First-principles data

At the LDA level, an anatase-type TiO2–SnO2 superlattice with (100) stacking (1/1 cation-layer stacking, stress-free) (remark: not checked against measurements) shows an energy relative to 0.5 anatase TiO2 + 0.5 rutile SnO2 of 219.0 meV per formula unit.